Computed values

Q: What does r2SCAN give for an O atom (bonded to 1 In, 1 Ga and 1 Zn at 1.81 to 2.10 Å) in low-density a-InGaZnO4 (ρ = 5.24 g/cm³) (sample 1, generated by quenching, no defect introduced) (remark: such values missed their lab check; a learned potential made the glass)?
A: The ¹⁷O QCC (C_Q) is 5.23 MHz and the asymmetry parameter η of the electric field gradient tensor is 0.30.